First-principles data

At the r2SCAN on HSE06 geometries level, Sc substituting for Hf neighboring the O vacancy in HfZrO$_4$ in Pc (polar orthorhombic phase, Hf and Zr in alternate (001) planes, charge +2, spin 1/2, on the O site with 2 Hf and 1 Zr at a mean 2.11 Å, about C1 symmetry, nucleus: O with 1 Hf at 2.06 Å, 1 Sc at 2.10 Å and 1 Zr at 2.20 Å, 2.72 Å from the atom with the most spin) (remark: the sign means little, as η is near 1) shows a ¹⁷O quadrupolar coupling constant C$_Q$ of 0.95 MHz.
According to rev-vdW-DF2, an ordered monolayer of C6H6O (R-OH → RO* + H*, R = phenyl, H* on a surface anion) on bare tetragonal SrTiO3(001), SrO-ended (surface density 3.3 molecules per nm², 1 in each cell) has an average number of bonds formed with the substrate of 3 per molecule, a mean bond length between adsorbate O and surface Sr of 2.62 angstrom and a length of the bond between the molecule's carbon atom and the surface strontium atom of 2.92 angstrom.
According to r2SCAN+rVV10, a Ti atom (bonded to 4 Cl, and to 2 O of the surface) of intact adsorbed TiCl4 on bare anatase TiO2(101) (coverage 0.86 per nm²) has a minimum Ti–Cl bond length of 2.22 angstrom, a longest Ti–Cl bond of 2.55 angstrom, a shortest Ti–O_surf bond distance of 1.90 angstrom, a distance from Ti to the farthest surface O atom bonded to it of 1.91 angstrom and a vertical distance above the highest heavy atom of the adsorbate-free surface of 1.2 angstrom.
At the DFT-PBEsol level, substitutional Sc on the Nb site at the 1/2⟨111⟩ screw dislocation in Nb in Im$\bar{3}$m (1/2⟨111⟩ dislocation, line along ⟨111⟩, one defect every 8.5 Å along the dislocation) shows a shortest interatomic distance to Sc in the bulk crystal of 2.89 angstrom and a Löwdin partial charge of Sc in bulk material of 0.32 e.
At the G0W0@ωB97X-D3(BJ)//ωB97X-D3(BJ) level, gaseous HfCp(NH2)2 (name: diamido(cyclopentadienyl)hafnium) (remark: not checked against measurements) shows an electron binding energy of occupied level 7, numbered downward from the highest with degenerate levels taken together of 13.7 eV, an electron binding energy of occupied level 8, numbered downward from the highest with degenerate levels taken together of 13.8 eV, an electron binding energy of occupied level 9, numbered downward from the highest with degenerate levels taken together of 15.5 eV, an electron binding energy of occupied level 10, numbered downward from the highest with degenerate levels taken together of 17.5 eV, an electron binding energy of occupied level 11, numbered downward from the highest with degenerate levels taken together of 18.0 eV and an electron binding energy of occupied level 12, numbered downward from the highest with degenerate levels taken together of 22.5 eV.
At the HISS level, S replacing O near the interface of amorphous HfO$_2$ on a single MoS$_2$ layer (a-HfO$_2$ side, 5.5 Å from interface 2, site with 3 Hf nearest neighbors) (remark: one site in one model; shallow levels aren't counted; a more oxidized form may be more stable; its depth differs with its charge) shows a thermodynamically stable charge state for a Fermi energy at the VBM of single-layer MoS$_2$ of 4 e and a lowest-energy charge state when the Fermi level is at the conduction band edge of the MoS$_2$ monolayer of 0.00 e.
According to transition-state theory on RPBE, a single Zn adatom at a close-packed step of Ni(100) (remark: the same calculation in r2SCAN+rVV10 missed its lab check on barriers) has a per-path rate constant for hopping along the foot of the step at 25 °C of 1.3e+08 s⁻¹, a per-path rate constant for hopping along the foot of the step at 100 °C of 9.8e+08 s⁻¹, a per-path rate constant for hopping along the foot of the step at 250 °C of 1e+10 s⁻¹ and a per-path rate constant for hopping along the foot of the step at 400 °C of 3.6e+10 s⁻¹.
According to r2SCAN+rVV10//rev-vdW-DF2, the reaction Si$_2$H$_6$* → SiH$_3$SiH$_2$* + H* on Ni-terminated δ-Ni$_2$Si(100) (axes b < a < c) precovered with 5.7 CO per nm² (slab cell with a surface area of 1.05 nm²) (remark: the same calculation in rev-vdW-DF2 missed its lab check on clean surfaces' barriers; the layer rearranges into a higher form than its reference, and a lower one may exist) has a reverse reaction barrier with respect to separately adsorbed products of 0.44 eV.
At the DFT (r2SCAN) level, Sn substituting for Ti at the (131) twin boundary in C54 TiSi2 (substituting on the most compressed Ti site, one solute atom per 0.73 nm², with a the shortest axis and c the longest) (remark: not checked against measurements) shows a solute binding energy relative to a substitutional site in bulk TiSi$_2$, negative if bound of 0.57 eV.
According to rev-vdW-DF2//r2SCAN+rVV10, Ta(NMe2)5 adsorbed on bare β-Si3N4(0001) (coverage 0.67 per nm², reacted: split into TaC8H23N4 (on N and Si), H (on N) and C2H6N (on Si), 1 Ta-N and 1 C-H bonds opened) (remark: not checked against measurements; the surface is metastable, as it has a lower form; other products may be lower) has an E$_{ads}$ for reactive adsorption from the gas phase (negative if exothermic) of -5.10 eV.
At the HISS level, an O vacancy plus Cl close to the interface between monoclinic-phase HfO$_2$(001) and amorphous SiO$_2$ (at a depth of 0.2 Å in monoclinic HfO$_2$ from interface 1) (remark: one site in one model; the defect moves or rebonds away from this site; includes a wider rearrangement of the stack; its depth differs with its charge; the same calculation in HSE06 missed its lab check) shows a Fermi level above the monoclinic HfO$_2$ VBM at which charge states +1 and -1 have equal formation energy of 5.07 eV.
According to LAK on r2SCAN geometries, a Ga atom (bonded to 4 O; 2.88 Å from the defect) at an O vacancy (charge +2; the missing O was bonded to 1 Ga and 3 Zn; nearest metals Zn at 2.1 Å, Zn at 2.3 Å, Ga at 2.9 Å, Zn at 2.9 Å and Zn at 3.4 Å) in a-In–Ga–Zn–O with cation ratio In:Ga:Zn = 1:1:2 (remark: such values missed their lab check; a learned potential made the glass) has a ⁷¹Ga C_Q of 30.5 MHz.
At the r2SCAN+rVV10//rev-vdW-DF2 level, the dissociation of adsorbed SiH$_2$I$_2$ into adsorbed SiH$_2$I and adsorbed I on the Si-terminated (011) surface of MnP-type RhSi (b < a < c setting) precovered with 8.8 Cl per nm² (slab cell with a surface area of 1.58 nm²) (remark: not checked against measurements) shows a reaction energy with each species adsorbed separately of -0.98 eV.
At the RPA on r2SCAN's orbitals level, interstitially incorporated Na in amorphous HfAl$_2$O$_5$ (net charge +1, mean of the cells) (remark: not checked against measurements; a learned potential made the glass; a lower path may be missing; from 1 of 2 cells) shows a shift relative to r2SCAN in the migration barrier over 10 Å from the lowest site of 0.08 eV.
According to r2SCAN on r2SCAN+rVV10 geometries, a C atom (bonded to 2 H, O and C; one of 4 alike) of intact adsorbed Si(OEt)4 on bare, distorted (100) surface of cubic TaN (adsorbed at a surface density of 0.65 × 10¹⁴ per cm²) (remark: the thin slab distorts; the surface is metastable, as it has a lower form) has a ground-state Bader charge of C of 0.53 e and a spread of the C 1s initial-state shifts across like atoms (highest minus lowest) of 0.55 eV.
At the HSE06 on r2SCAN geometries level, an O atom (bonded to 4 Zn; 2.54 Å from the defect) at an O vacancy with one H 3.7 Å away (charge -1; as H on metal; the missing O was bonded to 4 Zn; the metals nearest to the vacant site are Zn at 1.3 Å, Zn at 1.7 Å, Zn at 1.7 Å, Zn at 2.8 Å and In at 3.3 Å) in amorphous InZnO_x (In/Zn = 1/3) (remark: such values missed their lab check; a learned potential made the glass; it may ionize in a larger cell; metals trap two of the electrons, and in HSE06 such forms are almost never as stable as charge +1; includes a lasting rearrangement of the glass) shows an oxygen-17 quadrupolar coupling C_Q of -1.73 MHz.